- GeTe (space group Pnma), neutral Te vacancy, Te-rich: r2SCAN+D4 formation energy 1.78 eV
- tetragonal BaPdSn3 (space group I4mm), (100) face: r2SCAN surface energy γ 0.62 J m-2